With Stillinger-Weber (force field), we obtain for a sheet of W2Se3Te (+1% biaxial strain in its plane) an E(ε) − E(0) of 2.783 meV per atom and an avg. in-plane σ$_{2D}$ (tension > 0) of 1.348 N/m.

With optB88-vdW, we obtain for hexagonal InTaSe$_4$ (P$\bar{6}$m2) (external pressure of 1 GPa) a volume per atom of 23.5 Å^3/atom.

Calculations on tetragonal ordered In$_{0.5}$Al$_{0.5}$Sb (P$\bar{4}$m2) with DFT (LDA) (remark: without LO-TO splitting) yield a highest phonon wavenumber at q = 0 (without LO–TO splitting) of 312 cm⁻¹.

Calculations on rhombohedral RuNiSi$_4$ (R$\bar{3}$m) (external pressure of 8 GPa) with DFT-PBEsol yield a cell parameter a of 3.801 Å, a c of 19.24 Å, a density of 5.631 g/cm3, an average nearest-neighbor distance of 2.319 Å, a shortest center-to-vertex distance in the Ni coordination polyhedron of 2.291 Å and a longest center-to-vertex distance in the Ni coordination polyhedron of 2.330 Å.

With DFT-r2SCAN, we obtain for orthorhombic Nb$_2$CN (Imm2) (-1.5% (010) biaxial strain) a density of states within about 0.2 eV of the Fermi energy of 0.501 states/eV per atom, an average Fermi velocity of 3.549 10⁵ m/s, an E(ε) − E(0) of 11.65 meV per atom and a mean in-plane normal stress in the tension-positive convention of -11.00 GPa.

Calculations on trigonal ordered WS$_{1.25}$Se$_{0.75}$ (P3m1) (-3% (0001) biaxial strain) with GFN1-xTB (tight binding) yield an E(ε) − E(0) of 23.81 meV per atom and a mean in-plane normal stress in the tension-positive convention of -7.610 GPa.

Calculations on Li2BaGa2 (I4/mmm) with PET-OMAD-S (machine-learned potential) yield a C$_{44}$ of 11.02 GPa.

Calculations on rhombohedral LiHTa$_2$O$_6$ (R3) (external pressure of 5 GPa) with DFT-PBE yield a ΔV/V of -2.846 %.

Calculations on zinc-blende GaN (F-43m) with optB88-vdW yield a calculated minimum direct band gap of 1.406 eV. Measurements on GaN (F-43m) find a band gap of 3.3 eV (zincblende, 0 K).

With mBJ, we obtain for monoclinic In$_2$GaAlS$_5$O (Cm) ([010] axis strained uniaxially by -1.2%) (remark: doubtful) a m$_h$* (harmonic average over directions) of 1.380 m₀.

With PET-OMAD-S (machine-learned potential), we obtain for monoclinic GaScO$_3$ (Cm) a volume per atom of 11.1 Å^3/atom.

Calculations on orthorhombic ordered NbAs$_{0.25}$P$_{0.75}$ (Pmm2) with PET-OMat-S (machine-learned potential) yield a bulk modulus K of 176 GPa.

Calculations on rhombohedral Ti$_8$C$_5$ (R$\bar{3}$m) (external pressure of 4 GPa) with DFT-PBE yield a density of states within about 0.4 eV of the Fermi energy of 0.500 states/eV per atom.

Calculations on a nanosheet of Bi$_2$InSbTe$_6$ (under an in-plane biaxial strain of +1%) with optB88-vdW (remark: doubtful) yield an ionization potential of 5.30 eV.

Calculations on trigonal NbW$_2$MoS$_8$ (P3m1) with PBE+D3(BJ) yield a cell parameter a of 3.187 Å, a c of 24.04 Å, a density of 6.386 g/cm3, an average nearest-neighbor distance of 2.419 Å, a shortest center-to-vertex distance in the S coordination polyhedron of 2.407 Å and a longest center-to-vertex distance in the S coordination polyhedron of 2.441 Å.

Calculations on orthorhombic Nb$_8$C$_3$N$_5$ (Amm2) with DFT-PBEsol yield a longest center-to-vertex distance in the Nb coordination polyhedron of 2.256 Å.